TASK run on O vacancy near the HfO2/SiO2/Si0.75Ge0.25(001) interface (Si0.75Ge0.25 strained to Si), 0.1 Å into the amorphous SiO2 from interface 1, the upper (001) face of Si0.75Ge0.25 against SiO2, at a site bonded to 2 Si (remark: one site in one model; the same calculation in HSE06 missed its lab check) finished: U_eff = E(q+1) + E(q−1) − 2E(q) at q = -1 = -1.97 eV